GGA-PBE gives Co3NiTe4 in P2/m a ⟨dNN⟩ (Ni site, 8-fold coordination) of 2.658 Å.